compound	space group	theory	result	measured
Co1 O6 Pd2 Zr1	P$\bar{1}$, no. 2	r2SCAN+U	calculated minimum direct energy gap 0.42 eV	-
beta-CaB$_4$O$_7$	-	r2SCAN0	calculated minimum direct energy gap 10.21 eV; mass per unit volume 3.41 g cm⁻³; formation energy ΔE$_{cp}$ relative to the most competing phases -5 meV atom⁻¹	-
As2 Be1 Ge1	I$\bar{4}$2d, no. 122	DFT-HSE06	calculated minimum direct energy gap 1.69 eV	-
Li2Mn(SO4)2	P21/c	DFT-HSE06	calculated minimum direct energy gap 6.42 eV; mass per unit volume 2.71 g cm⁻³; formation energy ΔE$_{cp}$ relative to the most competing phases -3 meV atom⁻¹	-
Al2IrO6	P321	DFT-r2SCAN	calculated minimum direct energy gap 0.72 eV	-
Co2 La2 S5	Pnma, no. 62	r2SCAN+rVV10	calculated minimum direct energy gap 0.86 eV	-
Cu2 O5 Ti1	Imma, no. 74	DFT-r2SCAN	calculated minimum direct energy gap 0.54 eV	-
Ag1 Li1 N2 S2 Ti2	Pmm2, no. 25	r2SCANh	calculated minimum direct energy gap 1.29 eV; calculated band gap in the presence of spin-orbit coupling 0.67 eV; mass per unit volume 4.47 g cm⁻³; formation energy ΔE$_{cp}$ relative to the most competing phases 6 meV atom⁻¹	-
In2 Ir1 O6	P4$_2$/mnm, no. 136	DFT-HSE06	calculated minimum direct energy gap 1.34 eV	-
Ag1 As1 Cu2 S4	Pmn2$_1$, no. 31	DFT-HSE06	calculated minimum direct energy gap 1.28 eV	-
ZnWSiN4	Pc	DFT-r2SCAN	calculated minimum direct energy gap 2.66 eV	-
Mg$_3$(BO$_3$)(CO$_3$)(OH)	Cm, no. 8	DFT-HSE06	calculated minimum direct energy gap 7.04 eV; mass per unit volume 2.87 g cm⁻³; formation energy ΔE$_{cp}$ relative to the most competing phases 59 meV atom⁻¹	-
Br1 Cr1 Se1	Pmmn, no. 59	DFT-HSE06	calculated minimum direct energy gap 1.07 eV	-
2H-BaMnO$_3$	P6$_3$/mmc, no. 194	DFT-HSE06	calculated minimum direct energy gap 3.92 eV; calculated band gap in the presence of spin-orbit coupling 3.91 eV	-
Co1 O3 Y1	Pnma, no. 62	DFT-HSE06	calculated minimum direct energy gap 3.22 eV; mass per unit volume 6.42 g cm⁻³; formation energy ΔE$_{cp}$ relative to the most competing phases 32 meV atom⁻¹	-
Ga3 O6 Y1	Pbca, no. 61	DFT-r2SCAN	calculated minimum direct energy gap 3.41 eV	-
Ca1 Cl2	Fm$\bar{3}$m, no. 225	r2SCANh	calculated minimum direct energy gap 6.15 eV; mass per unit volume 2.45 g cm⁻³; formation energy ΔE$_{cp}$ relative to the most competing phases 44 meV atom⁻¹	Ca1 Cl2 (Pnnm): band gap = 10.5 eV (single crystal, XPS and quantum yield); Ca1 Cl2 (hydrophilite, Pnnm): density = 2.152 g/cm³ (given as specific gravity)
Bi1 O4 Ru1	Cmcm, no. 63	DFT-HSE06	calculated minimum direct energy gap 2.11 eV; mass per unit volume 8.05 g cm⁻³; formation energy ΔE$_{cp}$ relative to the most competing phases 29 meV atom⁻¹	-
Hg3 O4 S3	Cmc2$_1$, no. 36	r2SCAN+rVV10	calculated minimum direct energy gap 2.77 eV	-
LiMg8Mn2ScV3O15	Cm	DFT-HSE06	calculated minimum direct energy gap 3.24 eV; mass per unit volume 4.28 g cm⁻³; formation energy ΔE$_{cp}$ relative to the most competing phases 42 meV atom⁻¹	-
Ba7Gd6NiTe12	R-3	DFT-HSE06	calculated minimum direct energy gap 0.46 eV	-
zinc-blende CdSe	F-43m	DFT-HSE06	calculated minimum direct energy gap 1.52 eV; calculated band gap in the presence of spin-orbit coupling 1.39 eV	band gap = 1.7 eV (zincblende, 300 K), band gap = 1.7 eV (sphalerite, 300 K, direct)
Ni2NbO5	P1	r2SCAN+U	calculated minimum direct energy gap 0.62 eV	-
Ba1 O6 Ti1 Y2	Pnma, no. 62	DFT-r2SCAN	calculated minimum direct energy gap 3.81 eV	-